Computed values

r2SCAN run on Ba3Al on a-ZrO2 (remark: a learned potential made the glass) finished: work function of the parted electrode = 2.39 eV
r2SCAN run on Ag3Al on a-HfSiO4 (remark: a learned potential made the glass) finished: work function of the parted electrode = 4.16 eV, unrelaxed work of separation = 0.488 J/m²
r2SCAN run on CoSi3 on a-HfO2 (remark: a learned potential made the glass) finished: work function of the parted electrode = 4.79 eV, unrelaxed work of separation = 1.81 J/m²
r2SCAN run on Pd3Ta on a-ZrO2 (remark: a learned potential made the glass) finished: work function of the parted electrode = 4.50 eV, unrelaxed work of separation = 1.74 J/m²
r2SCAN run on Mo3Hf on a-Al2O3 (remark: a learned potential made the glass) finished: work function of the parted electrode = 3.66 eV, unrelaxed work of separation = 2.87 J/m²
r2SCAN run on PtRe on amorphous HfO2 (remark: a learned potential made the glass) finished: work function of the parted electrode = 4.89 eV, unrelaxed work of separation = 2.04 J/m²
r2SCAN run on HfMn on a-Al2O3 (remark: a learned potential made the glass) finished: work function of the parted electrode = 3.45 eV, unrelaxed work of separation = 3.47 J/m²
r2SCAN run on HfPt on a-ZrO2 (remark: a learned potential made the glass) finished: work function of the parted electrode = 3.72 eV, unrelaxed work of separation = 4.07 J/m²
r2SCAN run on BeTi on amorphous Al2O3 (remark: a learned potential made the glass) finished: work function of the parted electrode = 3.57 eV, unrelaxed work of separation = 3.58 J/m²
r2SCAN run on MoNb on amorphous ZrO2 (remark: a learned potential made the glass) finished: work function of the parted electrode = 3.96 eV, unrelaxed work of separation = 2.99 J/m²
r2SCAN run on SbTi on a-Al2O3 (remark: a learned potential made the glass) finished: work function of the parted electrode = 4.08 eV, unrelaxed work of separation = 0.682 J/m²
r2SCAN run on SrV on a-HfO2 (remark: a learned potential made the glass) finished: work function of the parted electrode = 2.69 eV, unrelaxed work of separation = 2.58 J/m²
r2SCAN run on Mo3Nb on a-HfO2 (remark: a learned potential made the glass) finished: work function of the parted electrode = 3.89 eV, unrelaxed work of separation = 2.82 J/m²
r2SCAN run on strontium on a-HfSiO4 (remark: a learned potential made the glass) finished: work function of the parted electrode = 2.57 eV
r2SCAN run on Pt3Si on amorphous HfSiO4 (remark: a learned potential made the glass) finished: work function of the parted electrode = 5.15 eV, unrelaxed work of separation = 0.697 J/m²
r2SCAN run on AgPt on a-Al2O3 (remark: a learned potential made the glass) finished: work function of the parted electrode = 4.20 eV, unrelaxed work of separation = 0.745 J/m²
r2SCAN run on SnSr on a-HfO2 (remark: a learned potential made the glass) finished: work function of the parted electrode = 2.63 eV, unrelaxed work of separation = 1.81 J/m²
r2SCAN run on V3Zr on a-ZrO2 (remark: a learned potential made the glass) finished: work function of the parted electrode = 3.59 eV, unrelaxed work of separation = 4.20 J/m²
r2SCAN run on Ta3Si on a-HfO2 (remark: a learned potential made the glass) finished: work function of the parted electrode = 3.97 eV, unrelaxed work of separation = 2.60 J/m²
r2SCAN run on In3Ca on a-Al2O3 (remark: a learned potential made the glass) finished: work function of the parted electrode = 2.77 eV, unrelaxed work of separation = 1.49 J/m²
r2SCAN run on Mo3Zr on a-Al2O3 (remark: a learned potential made the glass) finished: work function of the parted electrode = 3.57 eV, unrelaxed work of separation = 2.66 J/m²
r2SCAN run on Nb3Ru on a-Al2O3 (remark: a learned potential made the glass) finished: work function of the parted electrode = 3.88 eV, unrelaxed work of separation = 2.83 J/m²
r2SCAN run on Ti3Cd on a-Al2O3 (remark: a learned potential made the glass) finished: work function of the parted electrode = 3.63 eV, unrelaxed work of separation = 2.07 J/m²
r2SCAN run on Zn3Co on amorphous HfO2 (remark: a learned potential made the glass) finished: work function of the parted electrode = 4.06 eV, unrelaxed work of separation = 0.984 J/m²
r2SCAN run on HfW on a-HfO2 (remark: a learned potential made the glass) finished: work function of the parted electrode = 3.56 eV, unrelaxed work of separation = 3.55 J/m²
r2SCAN run on lutetium on a-HfO2 (remark: a learned potential made the glass) finished: work function of the parted electrode = 3.12 eV, unrelaxed work of separation = 4.31 J/m²
r2SCAN run on CdPb on a-HfO2 (remark: a learned potential made the glass) finished: work function of the parted electrode = 3.90 eV, unrelaxed work of separation = 0.364 J/m²
r2SCAN run on niobium on a-HfO2 (remark: a learned potential made the glass) finished: work function of the parted electrode = 3.81 eV, unrelaxed work of separation = 3.10 J/m²
r2SCAN run on Ti3Tc on a-HfSiO4 (remark: a learned potential made the glass) finished: work function of the parted electrode = 3.46 eV, unrelaxed work of separation = 2.86 J/m²
r2SCAN run on IrSb on a-Al2O3 (remark: a learned potential made the glass) finished: work function of the parted electrode = 4.44 eV, unrelaxed work of separation = 0.134 J/m²
r2SCAN run on PbTa on a-Al2O3 (remark: a learned potential made the glass) finished: work function of the parted electrode = 4.16 eV, unrelaxed work of separation = 0.232 J/m²
r2SCAN run on FeIr on a-Al2O3 (remark: a learned potential made the glass) finished: work function of the parted electrode = 4.66 eV, unrelaxed work of separation = 1.67 J/m²